{"compound": "β-silicon carbide", "system": "C-site Pb (Pb_C), neutral", "method": "PBEsol (partly with r²SCAN force constants) + T-matrix", "remark": "not checked against measurements", "lowest-lying phonon scattering resonance frequency, phase-shift derived, sharp or broad [THz]": 2.8}